DFT results

tetragonal Sr8CaEuSi6 [I4/m, no. 87] was studied in PBE+U, where its magnetic moment equals 0.5 μB per atom. Within PBEsol, trigonal MnPt2Pd9 [P-3m1, no. 164] (remark: doubtful) is found to have a magnetic moment of 0.5 μB per atom. Within BLYP, rhombohedral ZnNiO2 [R-3m, no. 166] (at the lattice parameters of CdNiO2) is found to have a magnetic moment of 0.5 μB per atom. Gd3Rh2Ga2 [Pbcm] was studied in PBE+U, where its magnetic moment equals 3.1 μB per atom. monoclinic Fe3Co5 [Pm, no. 6] was studied in WC, where its magnetic moment equals 2.0 μB per atom. MnCoSb4 [P2/m] was studied in r2SCAN, where its magnetic moment equals 0.4 μB per atom. vanadium dioxide(B) (+1% biaxial strain parallel to (100)) was studied in PBE, where its magnetic moment equals 0.3 μB per atom. rhombohedral Na2Mn3VO8 [R-3m, no. 166] was studied in PBEsol, where its magnetic moment equals 0.7 μB per atom. hexagonal BaMnS3 [P63/mmc, no. 194] (AFM, alternating (0001) planes) was studied in HSE06, where its magnetic moment equals 0.0 μB per atom. Within WC, orthorhombic MnFePtNi [Pmmm, no. 47] (+1.6% biaxial strain parallel to (010)) is found to have a magnetic moment of 1.8 μB per atom. Within PBE+D3(BJ), trigonal VWS2Se2 [P3m1, no. 156] is found to have a magnetic moment of 0.1 μB per atom. Within PBEsol, tetragonal FePtNi6 [P4/mmm, no. 123] is found to have a magnetic moment of 0.8 μB per atom.